Simulation summary

Within PET-MAD-S 1.6 (machine-learned potential), CdHg3Se4 (P-43m) is found to have a heat of formation of -0.38 eV/atom.
Within HSE, Mo$_{3}$Ti$_{2}$Si$_{4}$ (P2$_{1}$/c) (remark: doubtful: it includes the strain energy of another functional's geometry) is found to have a heat of formation of -0.60 eV/atom.
Within GGA-PBEsol, Al$_{4}$In$_{3}$TiN$_{8}$ (P3m1) is found to have a heat of formation of -0.82 eV/atom.
Within r²SCAN, CuAl2-type Ta2Ni (I4/mcm) is found to have a heat of formation of -0.25 eV/atom.